HSE06+BSE run on KLaTi2O6 [P4/mmm, #123] finished: refractive index n at 589 nm with electron-hole interaction = 2.519
SevenNet-l3i5 (machine-learned potential) run on NaLaSn2O6 [R3] (remark: without LO-TO splitting) finished: highest-frequency Γ mode without LO–TO splitting = 693 cm^-1
r²SCAN+rVV10 run on LaHfPd2Ga2 [P-3m1] finished: DOS within ~0.2 eV of EF = 0.724 states/eV per atom
HISS run on Cu2SiTe3 [Imm2] finished: mean atomic volume = 26 A^3/atom
PET-OMAD-S (machine-learned potential) run on PtAlSn [F-43m, #216] finished: mean atomic volume = 19 A^3/atom
SG4 run on ZnMoO4 [I4_1/a, #88] finished: ⟨ε∞⟩ = 5.353, polarization-averaged long-wavelength refractive index = 2.314, optical birefringence (extraordinary minus ordinary) = -0.196
r²SCAN run on BaHgO2 [P63/mmc] finished: calculated density = 6.420 g/cm³, mean distance to the closest neighbouring atom = 2.161 Å, a = 4.122 Å, lattice constant c = 13.01 Å, Ba-site bond length averaged over the 6 nearest neighbours = 2.697 Å
HSE06 run on Ag2ScF5 [Immm, #71] finished: calculated smallest valence-to-conduction band gap at the same k-point = 3.602 eV